DFT results

Cl-substituted, OH-terminated amorphous SiO2 (rearranged, 1.4 OH nm⁻² replaced), 1.45 nm² surface cell
functional: r²SCAN+rVV10
remark: one patch of a glass that a learned potential made
valence-band maximum (VBM) of the upper half-slab on the absolute vacuum scale: -8.24 eV
conduction band edge of the slab's upper half on the absolute (vacuum) scale: -1.84 eV

initially clean a-HfO2 after O → 2 F exchange at 10.0 O sites per nm², 1.20 nm² surface cell
functional: HSE06//r²SCAN+rVV10
remark: a rebuilt layer, which a real surface needn't reach; one patch of a glass that a learned potential made; the slab may be too thin
valence-band maximum (VBM) of the upper half-slab on the absolute vacuum scale: -9.87 eV
conduction band edge of the slab's upper half on the absolute (vacuum) scale: -4.16 eV